Within HSE06 on r2SCAN+rVV10 geometries, Mg-doped antipolar orthorhombic Pbca Hf$_{0.5}$Zr$_{0.5}$O$_2$ with 9.38% Mg on the cation sites and 4.69% charge-compensating O vacancies on the O sites (stress-free, one quasi-random Zr15Hf14Mg3O61 cell) (remark: not checked against measurements) is found to have a theoretical E$_g$ (counting any defect levels) of 5.20 eV.
LiTaO3 (R3c) (LiNbO3-type structure, in shear on (0001) along [-1100], other stresses relaxed) was studied in RPBE (remark: past the first instability in r2SCAN), where its true shear stress at a shear strain of 17.5% equals 8.57 GPa.
Within r²SCAN, a Ga atom (bonded to 4 O; to 5 O without the defect; 2.27 Å from the defect) at an O vacancy holding one H (charge -1; as H on metal; the missing O was bonded to 1 In, 2 Ga and 1 Zn; nearest metals Zn at 1.6 Å, In at 2.0 Å, Ga at 2.3 Å, In at 3.2 Å and Ga at 3.4 Å) in amorphous InGaZnO4 of low density (5.24 g/cm³) (remark: not checked against measurements; a learned potential made the glass; it may ionize in a larger cell; metals trap two of the electrons, and in HSE06 such forms are almost never as stable as charge +1; without the cell's charged background, about 0.2 eV higher per unit of positive charge; with the core hole its sign may differ) is found to have an initial-state chemical shift of the Ga 1s binding energy from its mean in the defect-free film of -0.10 eV and an initial-state Ga 1s core-level binding energy shift relative to the same atom in the defect-free structure of 0.47 eV.
Tetrakis(dimethylamido)hafnium adsorbed on a full inhibitor layer of acetic acid (bound by AcOH + OH* → C2H3O2* + H2O; 3.9 per nm²) on a-Ta$_2$O$_5$ with a surface OH coverage of 4.7 per nm² (1.27 nm² cell) was studied in rev-vdW-DF2//r2SCAN+rVV10 (remark: not checked against measurements; one patch of a glass that a learned potential made; the slab has a lower form), where its molecular E$_{ads}$, negative for exothermic adsorption equals -0.92 eV.
A rhodium substitutional in C (Fd-3m) (in its lowest form at each charge) was studied in HSE, where its relaxation volume ΔV$_{rel}$ of the 0 charge state equals 11.9 Å³, its biaxial strain coefficient of the formation energy, (001) plane, tensile strain positive, charge state q = 0 equals -617 meV/%, its lowest slope of formation energy vs. tensile strain among defect orientations, uniaxial stress along [110], charge 0 equals -348 meV/% and its strain sensitivity of the defect formation energy under [110] uniaxial tensile stress, signed maximum over orientations (q = 0) equals -263 meV/%.
The reaction GeH4 → GeH3* + H* (opening one of the surface's Si-Ge bonds) on hydrogen-passivated Si$_{0.5}$Ge$_{0.5}$(100)-(2×1) surface with a single H on every dimer atom (1.22 nm² cell) was studied in rev-vdW-DF2//r2SCAN+rVV10 (remark: not checked against measurements; one random arrangement of the alloy), where its adsorbed-product state energy with respect to the isolated reactants equals -0.35 eV.
Within ωB97M-V//ωB97X-D3(BJ), gaseous YCl2(SMe) (name: dichloro(methanethiolato)yttrium) is found to have an E(cation//cation) − E(cation//neutral) of -0.68 eV and a change in anion energy upon geometry optimization from the neutral structure of -0.14 eV.
Within r²SCAN, amorphous InGaZnO with metal composition In:Ga:Zn = 1:1:4 in atomic ratio (remark: a learned potential made the glass) is found to have a 4-fold coordinated In fraction of 4 %, a 5-fold coordinated In fraction of 58 % and a 6-fold coordinated In fraction of 38 %.